r2SCAN meta-GGA gives MgVO3 [Cm] a ΔHf of -2.70 eV/atom. r2SCAN+rVV10 predicts that TiSeI [Pmmn] (nonmagnetic calculation) has a ΔHf of -1.14 eV/atom.